Within ωB97M-V/SMD//B3LYP-D4 with 12 explicit outer waters, aqueous H2O2 (singlet, protonated at O ×2; ligand, in any protonation state: peroxide) is found to have a mean total intrinsic atomic orbital (IAO) charge of the outer-shell waters of 0.05 e.